Computed values

Crystal; System; Functional; Remark; Result
step from cyclo[CCHCHCH(O)CHCH]* and O* (initial state) to cyclo[CCCHCH(O)CHCH]* and OH* (final state) on the Ir(100) facet; -; rev-vdW-DF2; the barrier may be too low, as DFT didn't follow the whole path; "breaking C-H bond distance at the TS 1.54 Å; transition-state H–O distance for the bond being formed 1.11 Å; magnitude of the TS imaginary frequency with the slab atoms held fixed 601 1/cm; net Bader charge of the adsorbate at the transition state -1.35 e; ΔE_ZPE‡ for the forward reaction -0.12 eV"
Ru(acac)2(CO)₂(ads) → Ru(CH₃C(O)CHC(CH₂)O)(acac)(CO)₂(ads) + H(ads) on O-precovered Ru(101̄5) (5.9 O/nm²); 1.69 nm² cell, acac: acetylacetonate; rev-vdW-DF2; "the layer rearranges into a higher form than its reference, and a lower one may exist; the search may have missed a lower arrangement of the layer"; "breaking C-H bond distance at the TS 1.58 Å; magnitude of the TS imaginary frequency with the slab atoms held fixed 1006 1/cm; net Bader charge of the adsorbate at the transition state -1.15 e; ΔE_ZPE‡ for the forward reaction -0.22 eV"
step from cyclo[CH₂CHCHCHCHCHCHCH]* and O* (initial state) to cyclo[CCHCH₂CHCHCHCHCH]* and OH* (final state) on the Rh(100) facet; -; rev-vdW-DF2; -; "breaking C-H bond distance at the TS 1.47 Å; transition-state H–O distance for the bond being formed 1.14 Å; magnitude of the TS imaginary frequency with the slab atoms held fixed 940 1/cm; net Bader charge of the adsorbate at the transition state -0.84 e; ΔE_ZPE‡ for the forward reaction -0.16 eV"
the reaction CH2N* → HCN* + H* on Al-terminated NiAl(100); -; rev-vdW-DF2; the barrier may be too low, as DFT didn't follow the whole path; "breaking C-H bond distance at the TS 1.96 Å; magnitude of the TS imaginary frequency with the slab atoms held fixed 396 1/cm; net Bader charge of the adsorbate at the transition state -2.37 e; ΔE_ZPE‡ for the forward reaction -0.16 eV"